First-principles data

compound  space group  system  experiment  functional  remark  result
Ca2SnO4  Pbam  Ta substituting for Sn, 1 in 4  -  SevenNet-0+D3(BJ) (machine-learned potential)  -  substitution energy -2.81 eV
MnAl  #221  In_Mn defect, 1 in 16  -  HSE06  -  near-Fermi-level density of states (DOS, window half-width ≈ 0.4 eV) 0.326 states/eV per atom; near-EF spin polarization -49.36 %; maximum local spin moment 4.070 Bohr magnetons
Y2CI2  P-3m1  sheet, 2 layers  -  r²SCAN+D3(BJ)  -  cleaving energy 0.28 J/m²
RbLaMo2O8  P4/nnc  neutral Mo vacancy, 24-atom cell, from the pure elements  -  AM05  doubtful: it includes the strain energy of another functional's geometry  defect formation enthalpy ΔHf 11.44 eV
MgCdZnSe3  #156  As_Se defect (next to 1 Cd and 3 Mg), 1 in 12  -  r²SCAN+D3(BJ)  doubtful: the moment doesn't fit the electron count, so bands are partly filled on this k-mesh  net spin magnetic moment per cell 0.778 Bohr magnetons; maximum local spin moment 0.309 Bohr magnetons
Hf3Fe2Cu  P4/mmm  -  -  SevenNet-0 (machine-learned potential)  -  formation energy per atom -0.30 eV per atom
AuCu I  -  Ag_Au defect, 6.25% Ag  -  LDA (VWN)  -  near-Fermi-level density of states (DOS, window half-width ≈ 0.4 eV) 0.281 states/eV per atom
FeCoSi(010) surface  #62  7.4 Å film  -  PBEsol  -  near-Fermi-level density of states (DOS, window half-width ≈ 0.2 eV) 0.830 states/eV per atom; near-EF spin polarization -29.16 %; maximum local spin moment 2.407 Bohr magnetons
SrMnSn  #129  V_Sr^{0} defect, 24-atom cell  -  PBEsol+DMFT  -  long-time d-shell moment in the paramagnet (maximum over sites) 4.696 Bohr magnetons; maximum instantaneous local moment of a d shell 4.733 Bohr magnetons
ZnS2C2O6F6  #148  two-dimensional crystal, 1 layer  -  LDA  -  electron affinity 1.92 eV
ZrPtGe  P63mc  (11-20) surface, 8.6 Å film  -  optPBE-vdW  doubtful: it includes the strain energy of another functional's geometry  specific surface energy 1.79 J/m²
zinc-blende InAs  F-43m  Ag substituting for In, 1 in 16  undoped InAs (cubic, F-43m): band gap 0.35 eV (293 K)  HSE06  -  computed width of the largest electronic gap close to EF 0.231 eV; computed electronic gap between occupied and empty levels 0.000 eV
Hf4O3N2  C2/m  -  -  r²SCAN  -  ρ 12.08 g/cm^3; mean distance to the closest neighbouring atom 2.154 Å; lattice parameter a 9.878 Å; cell length b 4.385 Å; c 6.959 Å; lattice angle β of the conventional cell 133.9 °
MnN4H8Cl2  #12  -  -  r²SCANh  -  computed width of the largest electronic gap close to EF 4.405 eV; computed electronic gap between occupied and empty levels 4.405 eV; maximum local spin moment 4.498 Bohr magnetons
CdHg4Zn2Te7  Imm2  Sb substituting for Te (site 3 of 7), 1 in 14  -  r²SCAN  -  substitution energy 1.27 eV
Ti6Al2P  #189  V_Ti^{0} defect (13-fold site), 54-atom cell, from the pure elements  -  optB86b-vdW  doubtful: it includes the strain energy of another functional's geometry  defect formation enthalpy ΔHf 2.88 eV